Formula	Space group	Case	Theory	Remark	Result
monoclinic ZrO₂	P2₁/c	lanthanum–hafnium defect pair (La_Zr–Hf_Zr), charge -1, atom: O with 2 Zr at 1.98 to 2.09 Å and 1 La at 2.26 Å, 2.3 Å from the defect	PBEsol ΔSCF on r2SCAN geometries	such values missed their lab check	O 1s binding energy shift with respect to the corresponding site in the pristine bulk -0.45 eV; O 1s core-level binding energy shift relative to the average over O sites in the perfect crystal -0.68 eV
TaCl* on Al-terminated Al₃Ta(110) precovered with 17.2 Al*/nm²	-	periodic surface cell of 1.4 square nanometres	rev-vdW-DF2	this method missed its lab check on clean surfaces; the surface itself rearranges	formation energy with Ta(s), HCl(g) and H₂(g) as reference states -0.52 eV; shift in adsorption energy vs. the clean surface (positive if weaker) -0.33 eV
vapor-phase oxidative addition Ir(Me-amd)(CO)₂ + N₂H₄ ⟶ Ir(Me-amd)(NH₂)₂(CO)₂	-	Me-amd: N,N'-dimethylacetamidinate	PW6B95-D3(BJ)//ωB97X-D3(BJ)	the same calculation in ωB97M-V missed its lab check on transition metals' reaction enthalpies	ΔHr(T = 298 K) -38.3 kJ mol⁻¹
wurtzite AlN	-	hafnium–carbon defect pair (Hf_Al–C_N), charge +1, spin 1/2, about C3v symmetry, nucleus: N with 4 Al at 1.89 to 1.90 Å, 2.94 Å from the atom with the most spin, mean of 3 alike	r2SCAN on HSE06 geometries	-	quadrupolar coupling constant CQ for nitrogen-14 0.23 MHz; net unpaired spin inside the atomic Voronoi polyhedron 0.059 electrons
aqueous [As(H₂PO₄)₂(OH)] complex	-	trigonal pyramidal, singlet, ligand bound by 2 phosphoryl O, protonated at phosphoryl O ×4; ligand, in any protonation state: phosphate	ωB97M-V/SMD//B3LYP-D4 with 12 explicit outer waters	-	Σq_IAO(outer H2O) 0.25 e
Fe adatom on Re(0001)	-	-	DFT-PBEsol	the same calculation in r2SCAN+rVV10 missed its lab check on metal adatoms	E_ads (vs. isolated atom, negative = bound) -4.765 eV
5-layer stack of H-MoTe2 in AbA CaC BcB CaC AbA stacking	-	stacking written from the bottom layer up, anion sites capitalized	optB86b-vdW	not checked against measurements; sensitive to the choice of valence shells	vertical distance between the adjacent surface atomic planes of layers 1 and 2, counted from the bottom 3.447 Å; vertical distance between the adjacent surface atomic planes of layers 2 and 3, counted from the bottom 3.450 Å; vertical distance between the adjacent surface atomic planes of layers 3 and 4, counted from the bottom 3.450 Å; vertical distance between the adjacent surface atomic planes of layers 4 and 5, counted from the bottom 3.447 Å
alpha-Al2O3	R-3c	Be on Al's site, charge +1, spin 1, about C1 symmetry, nucleus: O with 3 Al at 1.89 to 1.98 Å, with the most spin, mean of 2 alike	r2SCAN on HSE06 geometries	-	oxygen-17 quadrupole coupling constant (QCC) -10.7 MHz; net unpaired spin inside the atomic Voronoi polyhedron 0.686 electrons
polar orthorhombic (Pca21) ZrO2 with La on 12.5% of the cation sites and W on 6.25% of the cation sites	-	stress-free, one quasi-random Zr26La4W2O64 cell, uniform polarization reversal through the tetragonal structure	DFT-PBEsol	not checked against measurements; the tetragonal structure is distorted	energy of the switched state referenced to the as-built state, dopants staying on the same sites -9.0 meV per formula unit; spontaneous polarization Ps (half the switched charge along c) 40.1 μC cm⁻²
pristine Ru(0001)	-	surface Ru atom (bonded to 9 Ru, and to Mo of the adsorbate; 0.1 Å below the adsorbate-free surface's top heavy atom) beside intact adsorbed Mo(NtBu)2(NMe2)2, coverage = 0.63/nm2	r2SCAN+rVV10	partly dissociated, with a bond stretched by over 18%	minimum Ru–Ru bond length 2.55 Å; Ru-Ru bond length (max) 2.82 Å; Ru–Mo(ads) bond length 2.32 Å
tetragonal SrTiO3	I4/mcm	vanadium (V, which isn't a vacancy) on Ti's site, charge -1, spin 1, about C1 symmetry, nucleus: Ti with 6 O at 1.85 to 2.04 Å, 3.87 Å from the atom with the most spin	PBEsol on HSE06 geometries	hardly checked against measurements for such a metal; some of the distortion may be the host's own	isotropic hyperfine parameter a for ⁴⁷Ti 2.11 MHz; ⁴⁷Ti anisotropic hyperfine coupling b (A∥ = a + 2b) -0.30 MHz
stack of HfO₂ (monoclinic, (010) orientation) between TiN(001) electrodes with its oxygen content raised by 7.5 atoms/nm²	-	Hf atom (bonded to 5 O at 2.03 to 2.27 Å and 1 N at 2.05 Å; bonded to the added N; 3.0 Å into the monoclinic HfO2(010) from the electrode's outer plane) at N on O's site (1.5 Å into the monoclinic HfO2(010) from the electrode's outer plane) in a stack	LAK ΔSCF on r2SCAN geometries	atoms' shifts narrowly missed their lab check; one small model of the interface; includes a wider rearrangement of the stack; the shift's zero is unsure by a few tenths of an eV; the frozen core made Hf's shifts 21% too large in test molecules	Hf 4f binding energy minus its mean over atoms 3 to 5.5 Å from the metal in monoclinic HfO₂(010) without the defect -0.42 eV